## Mg at the coincidence-site interface formed by Ru(0001) and WC-structure TaN(0001) with Ta termination, solute coverage 1 atom per 1.01 nm², 16:13 coincidence cell, 13.9° rotation, TaN strained 2.2% and 2.2%
RPBE results
remark: not checked against measurements; an idealized interface, with no sites tried inside the TaN
segregation energy from a substitutional site in bulk Ru (negative if bound) (most stable site): -0.35 eV

## Ni at the coincidence interface of Ru(0001) with Ti(0001), one solute atom per 1.01 nm², matched at 16:13 surface cells, rotated by 13.9°, Ti strained by 2.2% and 2.2%
r2SCAN meta-GGA results
remark: not checked against measurements; an idealized interface, with no sites tried inside the Ti
segregation energy from a substitutional site in bulk Ru (negative if bound) (most stable site): -0.64 eV